M06-2X gives C4H12I4N2 in P-1 (under 9 GPa) a calculated minimum vertical band gap of 4.762 eV.
HSE06 gives Bi2YInO6 in Pc (+2.4% biaxial strain in the (001) plane) a calculated minimum vertical band gap of 4.259 eV.